According to r²SCAN, tetragonal LaNi₂Si₂ (space group P4/nmm) has a 3p orbital population per Si atom (occupied states) of 3.0 and a mean energy of the filled silicon 3p states measured from the Fermi level of -3.25 eV.
According to r²SCAN, orthorhombic Sr₂ZnAl (space group Amm2) has a density of states at the Fermi level of 0.73 per eV per atom.
According to r²SCAN, orthorhombic RbNb₃O₈ (space group Pmmn) has an E_form of -2.85 eV/atom.
According to r²SCAN, Cs4CaMg3F12 (space group R-3m) has an average QTAIM atomic volume of Cs of 31.9 Å^3, an average QTAIM atomic volume of Ca of 11.7 Å^3, an average QTAIM atomic volume of Mg of 4.5 Å^3 and an average QTAIM atomic volume of F of 15.2 Å^3.